Computed values

| Formula | System | Theory | Remark | Result |
|---|---|---|---|---|
| α-cristobalite SiO2(101) surface with 4.9 single silanol groups/nm² | reaction O-H* + SnMe(NMe2)3 → O-SnMe(NMe2)2* + HNMe2 (first ligand exchange), slab area 1.63 nm² per cell | HSE06-D3(BJ)//r2SCAN+rVV10 | - | post-reaction slab LUMO (vs. vacuum, any volatile product removed) -0.95 eV |
| Sn on the Ni site at the Σ3 (111)[1-10] symmetric tilt grain boundary of CsCl-type NiAl | solute coverage 3.52 atoms/nm² | LAK + Landauer transport | the same calculation in r2SCAN missed its lab check on pure metals' clean boundaries; may not be converged | solute-induced increase in specific grain boundary resistance 0.428 fΩ m²; specific resistance (resistance × area) 1.15 fΩ m²; mean electron reflection probability 55.3 %; area-normalised Landauer conductance, G/A 0.4826 ×10¹⁵ S/m² |